At the PBEsol level, LiCuB₂C₂ in Imm2 (+1.6% uniaxial strain along [001]) shows a lattice parameter along the a axis of 2.757 angstrom, a c-axis lattice parameter of 4.809 angstrom, a ρ of 3.955 g/cm^3, a ⟨dNN⟩ of 1.757 angstrom, a minimum first-shell distance around B of 1.588 angstrom and a maximum distance from B to its first-shell neighbors of 1.623 angstrom.
At the PBEsol level, ordered Mg₀.₅Zn₀.₅Se in R3̄m shows a bulk modulus B0 of 73 GPa.
According to LDA, Ba₂AlTaO₆ in Fm3̄m has a mh* (harmonic average over directions) of 1.141 m_0.
According to PBE, L12 Fe3Pt in Pm-3m has a net spin moment of 2.1 μB/atom. Measurements on Fe3Pt (Pm-3m) find a saturation moment per atom of 2.2 μB (Cu3Au (L1_2) type, ordered, extrapolated to 0 K, magnetization).
According to SevenNet-0 (machine-learned potential), ordered AlP₀.₅As₀.₂₅Sb₀.₂₅ in P4̄2m has an E_f of -0.5 eV per atom.
At the MACE-MPA-0 (machine-learned potential) level, rock-salt ZnS in Fm3̄m shows a relative total energy (P63mc phase taken as zero) of 310.6 meV per atom.
According to PBE, MnFeNi2P2 in Pmn21 (+2% uniaxial strain along [100], other dimensions held) has a net spin moment of 0.5 μB/atom.
According to PBE, Ti₂MoNbRu₄ in Pmmm (-2.4% biaxial strain in the (100) plane) has a volume of 15 A^3/atom.
According to r2SCAN, h-MgO in P6₃/mmc (at 12 GPa) has a lowest ω_opt(Γ) (< 0 if imaginary) of 312.1 cm-1.
At the LDA level, Mn₆IrPt in P6̄m2 (+1% biaxial strain in the (0001) plane) shows a calculated electronic band gap of 0.0 eV.
According to MACE-MPA-0 (machine-learned potential), Sr2RuNbO6 in P4/mmm has a Hill shear modulus of 64.60 GPa, a modulus of elasticity (Hill average) of 169.9 GPa, a second-order elastic constant C11 of 270.4 GPa, a second-order elastic constant C12 of 101.5 GPa, a second-order elastic constant C13 of 102.3 GPa and a second-order elastic constant C33 of 228.4 GPa.
According to LAK, CoPd₂Si₆ in Immm (on the lattice of CoNi2Si6) has a calculated electronic band gap of 0.0 eV.